luzonite Ga3AlAs4 (P-43m), Sc on Al's site, an ordered alloy, in the growth that favours it most, with chemical potentials relative to the elements of -3.19 eV for Sc and -1.25 eV for Al
functional: r²SCAN with HSE06 band edges
remark: not checked against measurements
formation energy with Fermi level at valence band top (charge 0): 1.64 eV
formation energy with Fermi level at valence band top (charge -1): 3.66 eV
formation energy with Fermi level in mid gap: 1.64 eV

ordered Hf0.5Zr0.5O2 (P-1, triclinic), As replacing O, ordered alloy, host site 2i (neighbors: 1 × Hf, 2 × Zr, 1 × O, ⟨d⟩ = 2.20 Å), growth limit of lowest defect formation energy, μ − μ(element) = 0 eV for As and -4.18 eV for O
functional: r²SCAN with HSE06 band edges
remark: an unsure finite-size correction; not checked against measurements
formation energy with Fermi level at valence band top (charge +7): -9.74 eV
formation energy with Fermi level at valence band top (charge +6): -7.88 eV

RuAl (Pm-3m, cubic), Nb diffusing by the vacancy mechanism, Nb substituting for Ru together with an Ru vacancy as the initial state, whose lowest-energy solute-vacancy complex places Nb on an Al site
functional: RPBE on r²SCAN geometries
remark: not checked against measurements; the host rearranges differently round the pair and the lone vacancy
solute-vacancy binding energy (positive if they attract): 0.53 eV

adsorbate-free AlN(10-10), etch step CCl4(g) → CCl3 (on 2 Al) + Cl (on 1 Al), where the CCl3 is held only through its Cl, with no bond from its C to the surface (CCl4 breaking its C-Cl bond), cell area 0.93 nm²
functional: r²SCAN+rVV10
remark: a far lower form of the product probably exists; charges from the smooth valence density
total Bader charge of the atoms that came from the gas (with the products adsorbed): -0.88 e

ferroelectric o-phase (Pca21) Hf0.5Zr0.5O2 (001) layer between two grounded W (110) contacts, 8 cation planes thick, ordered alloy, bcc W strained to fit the film, abrupt single-domain model, polarization counted from cubic fluorite, with Hf in place of all the outermost cations at its top interface, polarized toward the top interface, at the interface that the polarization points toward
functional: r²SCAN+rVV10
remark: not checked against measurements
areal density of contacts from the film's O to the electrode's W: 8.8 per nm²
shortest length of contacts from the film's O to the electrode's W: 2.03 Å
mean length of contacts from the film's O to the electrode's W: 2.10 Å
areal density of contacts from the film's Hf to the electrode's W: 30.3 per nm²
shortest length of contacts from the film's Hf to the electrode's W: 2.82 Å
mean length of contacts from the film's Hf to the electrode's W: 3.27 Å

hexagonal La2O3 (P-3m1, trigonal), Si replacing La paired with Ge replacing La, charge -1, spin 1/2, about C1 symmetry, nucleus: La with 7 O at 2.32 to 2.75 Å, 3.86 Å from the atom with the most spin
functional: PBEsol on HSE06 geometries
remark: this charge is never the stable one
net spin on the atom (in its Voronoi cell): 0.006 electrons

gaseous InF(NH2), name: amidofluoroindium
functional: G0W0@ωB97X-D3(BJ)//ωB97X-D3(BJ)
remark: not checked against measurements
binding energy of occupied level 1 (counted from the highest, with levels of like energy grouped): 8.9 eV
binding energy of occupied level 2 (counted from the highest, with levels of like energy grouped): 10.0 eV
binding energy of occupied level 3 (counted from the highest, with levels of like energy grouped): 10.6 eV
binding energy of occupied level 4 (counted from the highest, with levels of like energy grouped): 12.5 eV
binding energy of occupied level 5 (counted from the highest, with levels of like energy grouped): 12.9 eV
binding energy of occupied level 6 (counted from the highest, with levels of like energy grouped): 13.3 eV

vacant S site near the amorphous HfO2/monolayer MoS2 interface, 1.5 Å into the monolayer MoS2 from interface 1, total charge +2, reaction: H in the S vacancy + H on a nearby anion → the vacancy + H2
functional: r²SCAN+rVV10 + transition-state theory with a kT/h prefactor
remark: one path at one site in one model; the H2 is bound to the site; not checked against measurements
log10 of the zero-point-corrected forward rate per second (at 125 °C): 9.8
log10 of the zero-point-corrected forward rate per second (at 400 °C): 11.3

rutile GeO2, Pt replacing Ge, global-minimum configuration found for each charge state
functional: DD-r²SCAN
remark: not checked against measurements
relaxation volume (charge 0): 4.8 Å³
slope of the formation energy with tensile biaxial strain in the (001) plane (charge 0): -55 meV/%
slope of the formation energy with tensile strain under uniaxial stress along [100] (charge 0): -14 meV/%

1.5×10²¹ cm⁻³ Tl-doped Si3Ge (P-4m2 host, Si-site dopant fraction 4.17%), ordered alloy host, neutral periodic dopants, site surrounded by 2 Si and 2 Ge, undoped r2SCAN lattice kept, Wyckoff site symmetry mm2, no SOC
functional: HSE06 on r²SCAN geometries
remark: not checked against measurements; another form is close in energy, and other methods may prefer it
dopant scattering potential for holes (rms matrix element times cell volume, between states 0.81 Å⁻¹ apart and 0.34 eV from the band edge): 190 eV Å³

fluorite CaF2, Ca vacancy defect paired with In replacing Ca, in the lowest-energy configuration along its migration path
functional: HSE
remark: not checked against measurements
relaxation volume (charge -1, Fermi level at the valence band top): 5.8 Å³
relaxation volume (charge -1, Fermi level at the conduction band bottom): -6.3 Å³

InP (F-43m, cubic), Si_In at the In core of the perfect 60° dislocation, Burgers vector 1/2⟨110⟩, line along ⟨110⟩, glide plane (111), core structure: glide set, with a 5/7 ring and a single period, one defect per 16.7 Å of line
functional: HSE06 on r²SCAN geometries
remark: the same calculation in r2SCAN missed its lab check in Si; includes the potential of a charged line, which depends on the cell
binding energy to the dislocation (positive if they attract, Fermi level 0.24 eV above the valence band): 0.65 eV
binding energy to the dislocation (positive if they attract, Fermi level 1.2 eV above the valence band): 0.81 eV

HfN (Fm-3m, cubic), Ir diffusing by the vacancy mechanism, Hf-site substitutional–vacancy pair, vacancy also on the Hf site
functional: optB86b-vdW on r²SCAN geometries
remark: not checked against measurements
solute-vacancy binding energy (positive if they attract): 0.10 eV

Sn substituting for Ru in amorphous Ru70Ta30, averaged over the different sites
functional: RPBE on r²SCAN geometries
remark: not checked against measurements; a learned potential made the glass; other atoms move most in some hops; sites were chosen for an easy hop of the host's atom
barrier to hop into a neighbouring Ru vacancy: 0.16 eV

4H-SiC (P63mc, hexagonal), Os replacing Si, 4H polytype, charge +2, spin 1, on the quasi-cubic site of Si, about C3v symmetry, nucleus: C with 4 Si at 1.87 to 1.90 Å, 3.64 Å from the atom with the most spin, mean of 6 alike
functional: HSE
principal ¹³C hyperfine value (smallest in size): 0.59 MHz
principal ¹³C hyperfine value (middle in size): 0.73 MHz
principal ¹³C hyperfine value (largest in size): 2.26 MHz
core-polarization part of the isotropic ¹³C hyperfine coupling: -0.27 MHz

Pt(PF3)4 adsorbed on Pt(111)
functional: RPBE//rev-vdW-DF2
remark: the same calculation in rev-vdW-DF2 missed its lab check
adsorption energy (negative if bound): 0.34 eV
formation energy (against Pt(s), HF(g), PH3(g) and H2(g)): -5.21 eV

monoclinic HfO2 (P21/c), Sc on Hf's site next to Sc on Hf's site, charge -1, spin 1/2, about C1 symmetry, nucleus: O with 2 Hf at 2.03 to 2.11 Å and 1 Sc at 2.06 Å, 2.81 Å from the atom with the most spin
functional: HSE
remark: this charge is never the stable one
net p spin on the atom (in its PAW sphere): 0.033 electrons

(0001)-oriented α-Al2O3 with a hydroxylated surface (15.3 bridging OH sites/nm²), band of the bend of OH bonded to two Al (the higher in wavenumber of 2 such; one mode per cell) at the reacting site after the step O-H* + RuCp2 → O-Ru(C5H5)* + CpH, 1.4 nm² surface cell
functional: rev-vdW-DF2
remark: not checked against measurements; the product may have lower forms; less sure, as it couples to atoms that were held
infrared intensity (per cell, field normal to the surface): 1.8 km/mol

Ru(0001)-(2×2) with 0.25 ML of O in hcp sites, Br atom (in Br3Ti; bonded to Ti, and to Ru of the surface) of reacted TiBr4 (split into Br3Ti (on O and Ru) and Br (on Ru)), at a coverage of 0.99/nm²
functional: r²SCAN ΔSCF on r²SCAN+rVV10 geometries
remark: not checked against measurements; other products may be lower
core-level Br 3d5/2 binding-energy shift (relative to Br bonded to Ti in gaseous TiBr4, after adding the adsorbate-free surface's work function): -1.86 eV
initial-state part of the Br 3d5/2 shift (relative to Br bonded to Ti in gaseous TiBr4, after adding the adsorbate-free surface's work function): 0.35 eV
final-state (screening) part of the Br 3d5/2 shift (relative to Br bonded to Ti in gaseous TiBr4, after adding the adsorbate-free surface's work function): -2.21 eV

rutile TiO2 (P42/mnm, tetragonal), Zn replacing Ti, charge -1, spin 1/2, about Cs symmetry, nucleus: O with 3 Ti at 1.93 to 2.00 Å, 2.72 Å from the atom with the most spin, mean of 2 alike
functional: HSE
remark: this charge is never the stable one
isotropic ¹⁷O hyperfine coupling a: -7.70 MHz
axial ¹⁷O hyperfine coupling b (A∥ = a + 2b): -5.40 MHz
quadrupole coupling eQVzz/h of ¹⁷O: 1.88 MHz
field-gradient asymmetry η: 0.83
net spin on the atom (in its Voronoi cell): 0.030 electrons
net s spin on the atom (in its PAW sphere): 0.001 electrons

Zn2SnO4 (P4122) with Ce on 6.25% of the Sn sites (7.7×10²⁰ cm⁻³), periodic array of neutral dopants, at the undoped r2SCAN lattice, no spin-orbit coupling
functional: r²SCAN
remark: not checked against measurements
number of free carriers per dopant in the host's bands: 0.00

antipolar orthorhombic (Pbca) HfO2 with N on 1.56% of the anion sites and F on 1.56% of the anion sites, supercell of Hf32O62NF, σ_ij = 0 for all components
functional: r²SCAN
remark: not checked against measurements
energy relative to the polar Pca21 phase: -14.3 meV per formula unit

α-cristobalite SiO2(101) slab terminated by 4.9 single Si–OH groups per nm² of surface, etch step (*CH2)SiF(CH3)2 + HF(g) + H2O(g) → *CH3 + H2O(g) + SiF2(CH3)2(g) (HF breaking the last Si-C back bond, with H2O as the proton's relay), cell area 1.63 nm²
functional: HSE06-D3(BJ)//r²SCAN+rVV10 with a ωB97M-V cluster correction
remark: r2SCAN+rVV10 missed its lab check on barriers
activation barrier (from the adsorbed state): 2.05 eV
transition-state energy (relative to the separated reactants): 0.85 eV
reverse barrier (from the adsorbed products): 2.95 eV

amorphous In-Ga-Zn oxide (In:Ga:Zn = 3:1:2), O atom (neighbours Zn at 2.04 Å (which has 4 O), In at 2.07 Å (6 O), In at 2.24 Å (5 O), In at 2.29 Å (5 O); 2.71 Å from the defect) at an O vacancy (charge 0; the missing O was bonded to 3 In; nearest metals In at 1.3 Å, In at 1.9 Å, In at 2.6 Å, In at 3.6 Å and Zn at 3.8 Å)
functional: r²SCAN with a full core hole
remark: such values missed their lab check; a learned potential made the glass
shift of the onset of the O K-edge absorption (relative to the same atom without the defect): -0.68 eV
shift of the centroid of the O K-edge absorption (relative to the same atom without the defect): 0.01 eV

GaN (P63mc, hexagonal), Ga primary knock-on atom (PKA), wz, primary knock-on atom with 4 N neighbours, 192 atoms, T = 0 K, launched along [-0.52 1 -0.48 0.13], 41° off a bond, passing 0.5 Å from the Ga atom 3.2 Å downrange, one run at E_PKA = 46.9 eV
functional: r²SCAN molecular dynamics
potential energy over the perfect crystal's (at 5.93 fs): 3.84 eV
potential energy over the perfect crystal's (at 7.94 fs): 5.77 eV
potential energy over the perfect crystal's (at 12.11 fs): 8.69 eV
potential energy over the perfect crystal's (at 17.77 fs): 18.58 eV
potential energy over the perfect crystal's (at 26.19 fs): 19.93 eV
potential energy over the perfect crystal's (at 39.23 fs): 20.98 eV

vapor-phase ligand metathesis of TiH2F2 with BH3 giving TiH3F and BH2F
functional: collision-limit rate theory on ωB97M-V//ωB97X-D3(BJ)
remark: not checked against measurements; no saddle was found, and the real rate may be far lower; the pair may be trapped as a complex
log10 of an upper bound on the reaction probability per collision (100 °C, high-pressure limit): -10.9
log10 of an upper bound on the reaction probability per collision (200 °C, high-pressure limit): -8.5
log10 of an upper bound on the reaction probability per collision (300 °C, high-pressure limit): -7.0
log10 of an upper bound on the reaction probability per collision (400 °C, high-pressure limit): -5.9

zircon (ZrSiO4), Rh replacing Si
functional: HSE
zero phonon line (electron capture at charge 0): 3.32 eV
relaxation energy (electron capture at charge 0): 0.87 eV
mean phonon energy (electron capture at charge 0): 76 meV
classical barrier to nonradiative capture (electron capture at charge 0): 1.72 eV
emission peak if radiative (electron capture at charge 0): 2.45 eV
emission width at 300 K (electron capture at charge 0): 0.64 eV

single Ge atom adsorbed on Cu(110)
functional: r²SCAN+rVV10
distance to the nearest Cu atom (at the easiest hop's saddle): 2.29 Å
height above the clean surface's outermost atom (at the easiest hop's saddle): 1.15 Å
Bader charge (at the easiest hop's saddle): 0.05 e
magnitude of its Hirshfeld spin moment (at the easiest hop's saddle): 0.00 μB

a free-standing (10-10) film of 10 cation layers cut from α (corundum, R-3c) Ga2O3, indexed on a 5.0 × 5.0 × 13.4 Å cell, bare
functional: PBEsol on r²SCAN+rVV10 geometries
remark: not checked against measurements
surface energy (mean of both faces): 1.60 J/m2
energy relative to the bulk β (C2/m) phase: 359.4 meV per cation
energy of the crystal that it was cut from relative to the bulk β (C2/m) phase: 24.7 meV per cation
magnitude of the difference between its faces' vacuum levels: 0.00 eV

substitutional Hf at a site 4.6 Å below the Mo(100) surface
functional: rev-vdW-DF2
remark: this method missed its lab check on pure metals
substitution energy (Hf taken from solid Hf, Mo returned to solid Mo): -0.09 eV

oxygen-vacancy–sulfur complex near the interface of an amorphous SiO2 film on amorphous InGaZnO4, distance from interface 2 into the amorphous InGaZnO4: 0.7 Å
functional: HSE
remark: one site in one model
net spin moment (charge state 0): 0.00 μB
length of the S atom's shortest bond, to Si (charge state 0): 2.100 Å
intrinsic atomic orbital (IAO) charge of the S atom (charge state 0): -0.59 e

BN (F-43m), Mg on B's site next to Mg on B's site, charge -1, spin 1/2, about C2v symmetry
functional: PBEsol on HSE06 geometries
net spin on all the B atoms: 0.02 electrons
net spin on all the Mg atoms: 0.03 electrons
net spin on all the N atoms: 0.95 electrons